First-principles data

## AuAl₂ (Fm-3m, No. 225)
r²SCAN results
incompressibility: 118 GPa